Crystal; Space group; Case; Functional; Result; measured
beta-GaSe; -; strained +3.38% in shear between [1-100] and [0001]; PBE+D3(BJ); "hole effective mass mh* harmonically averaged over directions 0.215 m_e; energy relative to the unstrained structure 0.783 meV/atom; stress in shear 0.295 GPa"; unstrained GaSe (hexagonal, P63/mmc): hole mass 0.2 m_e (along c)
Pb3Zr2SnO9; P4/mmm; at 4 GPa; GGA-PBE; hole effective mass mh* harmonically averaged over directions 1.724 m_e; -